compound; space group; case; functional; remark; Q_eff for basal-plane diffusion via Nb vacancies at 300 °C, E_f + E_m [eV]; effective activation energy for diffusion in the basal plane via the Nb antisite-vacancy pair at 300 °C (formation + migration) [eV]; effective activation energy for diffusion in the basal plane via the Si antisite-vacancy pair at 300 °C (formation + migration) [eV]; in-plane (⟂ c) effective diffusion activation energy at 300 °C, divacancy mechanism, including formation and migration terms [eV]; Q_eff (E_f + E_m) for diffusion via Nb interstitials, ⊥ c, 300 °C [eV]
NbSi2; P6222; 0.2 at.% Nb-rich; RPBE + dilute-defect thermodynamics; "the same calculation in r2SCAN missed its lab check on diffusion in compounds; a lower path may exist"; 8.75; 2.16; 14.26; 7.59; 4.66